DFT results

At the r²SCAN+rVV10 level, cubic SrSnO3 (space group Pm-3m) shows a shear modulus of 104 GPa and a Young's modulus of 260 GPa.
According to r²SCAN+rVV10, Al₄Na₃KS₆ (space group C2/m) has a shear modulus of 27 GPa and a Young's modulus of 65 GPa.